DFT results

With DFT (r2SCAN), we obtain for amorphous Ru50Ti50 with one Ru atom replaced by Ga (averaged over the different sites) (remark: not checked against measurements; a learned potential made the glass; sites were chosen for an easy hop of the host's atom) a binding energy to a neighbouring Ru vacancy (positive if they attract) of -0.07 eV and a barrier to hop into a neighbouring Ru vacancy of 0.51 eV.

With DFT (r2SCAN), we obtain for Ta on Ru's site in amorphous Ru46W28N26 (mean over sites) (remark: not checked against measurements; a learned potential made the glass; only 1 site gave a value; sites were chosen for an easy hop of the host's atom) a binding energy to a neighbouring Ru vacancy (positive if they attract) of 0.25 eV and an activation energy of the vacancy hop relative to Ru's own (barrier difference less binding) of -1.07 eV.

With RPBE on r²SCAN geometries, we obtain for amorphous Ru70Ta30 with one Ru atom replaced by Be (averaged over the different sites) (remark: not checked against measurements; a learned potential made the glass; some hops differ from the host atom's; sites were chosen for an easy hop of the host's atom) a binding energy to a neighbouring Ru vacancy (positive if they attract) of 0.00 eV.

With DFT (r2SCAN), we obtain for amorphous Ru37Ta37N26 with one Ru atom replaced by P (averaged over the different sites) (remark: not checked against measurements; a learned potential made the glass; only 1 site gave a value; sites were chosen for an easy hop of the host's atom) a binding energy to a neighbouring Ru vacancy (positive if they attract) of 0.13 eV and an activation energy of the vacancy hop relative to Ru's own (barrier difference less binding) of -0.03 eV.

Calculations on Mg on Ru's site in amorphous Ru70Ta30 (mean over sites) with DFT (r2SCAN) (remark: not checked against measurements; a learned potential made the glass; only 1 site gave a value; sites were chosen for an easy hop of the host's atom) yield a binding energy to a neighbouring Ru vacancy (positive if they attract) of 0.28 eV and a barrier to hop into a neighbouring Ru vacancy of 0.11 eV.

With DFT (r2SCAN), we obtain for amorphous Ru80P20 with one Ru atom replaced by Li (averaged over the different sites) (remark: not checked against measurements; a learned potential made the glass; only 2 sites gave a value; sites were chosen for an easy hop of the host's atom) a binding energy to a neighbouring Ru vacancy (positive if they attract) of 0.12 eV and a barrier to hop into a neighbouring Ru vacancy of 0.45 eV.